Computed values

At the r2SCAN shifted to the HSE06 gap level, Ca2AlNbO6 in I4/m shows an onset of direct absorption at 1 per μm of 5.01 eV, a theoretical onset above band gap of 0.13 eV, an onset of direct absorption at 10 per μm of 5.45 eV, a direct absorption at 589 nm of 0.00 per μm and an efficiency of an ideal solar cell 0.5 μm thick by direct absorption of 0.0 %.
According to r2SCAN+U, K2Mn(PO4)2 in P-3 has a net magnetic moment of 0.23 μB/atom.
According to r2SCAN+rVV10 shifted to the HSE06 gap, CsYFeS3 in P21/m has an onset of direct absorption at 10 per μm of 2.24 eV and a direct absorption at 589 nm of 0.00 per μm.
At the r2SCAN level, Ag2P3O9 in P63/mcm shows a mean spins with what they induce (Ag) of 0.50 μB.
According to r2SCAN, Fe8Co2Zn in C2/m has a volume of 11.7 Å³/atom.
According to r2SCAN+rVV10, La4Ir2Br in R-3m has an interband ε2 (0.5 eV) of 35, an interband ε2 (0.75 eV) of 23, an interband ε2 (1 eV) of 30, an interband ε2 (1.25 eV) of 25, an interband ε2 (1.5 eV) of 17 and an interband ε2 (2 eV) of 6.3.
According to r2SCAN, Y2Mg3Pd4 in P-3m1 has a unscreened plasma energy of free electrons of 5.22 eV, a least unscreened plasma energy over polarisations of 4.98 eV, a lowest plasmon of 11.58 eV, a plasmonic quality −ε1/ε2 at 633 nm of 0.75, a sunlight absorbed by an opaque piece of 33 % and a daylight through a 10 nm film of 45 %.
Measurements on SiO2 (α-quartz) find a bulk modulus of 37.8 GPa (298 K, adiabatic, isotropic average). At the r2SCAN level, CHA-type silica shows a hydrostatic bulk modulus of 63.5 GPa.
According to r2SCAN+rVV10, CsRbSnSe3 in C2/m has a field gradient Vzz (Cs) of 5.69 ×10²¹ V/m², a field gradient's asymmetry (Cs) of 0.10, a quadrupole coupling size (Cs) of 0.472 MHz, a highest NQR line (Cs) of 0.101 MHz, a field gradient Vzz (Rb) of 1.58 ×10²¹ V/m² and a field gradient's asymmetry (Rb) of 0.87.
According to r2SCAN shifted to the HSE06 gap+SOC, LiNbI6 in C2/m has a refractive index at long wavelengths of 3.10, an electronic permittivity of 9.59, a refractive index at 589 nm of 2.72, a birefringence at long wavelengths of 0.279, a birefringence at 589 nm of 0.663 and an onset of direct absorption at 1 per μm of 0.86 eV.
According to r2SCAN, Zr5Rh4Pd in P4/mmm has a nearest neighbours (Zr–Rh) of 2.82 Å and a nearest neighbours (Zr–Pd) of 2.90 Å.
At the r2SCAN+U level, calcium chromate(V) in C2 shows a magnetisation of 0.14 T.